Simulation summary

Crystal, Symmetry, System, Theory, Migration barrier for interstitial H along the easiest path [eV]
double perovskite WMgGdNaO6, -, -, "r²SCAN (on a learned potential's structures, which DFT didn't relax again where its forces were small, with any size correction from that potential's own relaxations)", 0.526
rutile TiO2, #136, "ion: H, by: interstitial, directions: 1", "r²SCAN (on a learned potential's structures, which DFT didn't relax again where its forces were small, with any size correction from that potential's own relaxations)", 0.674
VMnO4, #74, -, "r²SCAN (on a learned potential's structures, which DFT didn't relax again where its forces were small, with any size correction from that potential's own relaxations)", 0.86
YMn2O5, Pbam, -, "r²SCAN+U (on a learned potential's structures, which DFT didn't relax again where its forces were small, with any size correction from that potential's own relaxations)", 0.74
Li4CrO5, C2/c, -, "r²SCAN (on a learned potential's structures, which DFT didn't relax again where its forces were small, with any size correction from that potential's own relaxations)", 0.682
ScVO4, Cmcm, "ion: H, by: interstitial, directions: 1", "r²SCAN (on a learned potential's structures, which DFT didn't relax again where its forces were small, with any size correction from that potential's own relaxations)", 0.117